Computed values

[r²SCAN] LaPO (P2_1/m), (111) surface plane: γ_surf = 0.65 J m-2